Compound; Symmetry; System; Functional; DOS within ~0.4 eV of E_F [states/eV per atom]
Cu3 Ge2 La1; #194; substitutional Si impurity at the Ge site, 1 in 12; HSE06; 0.331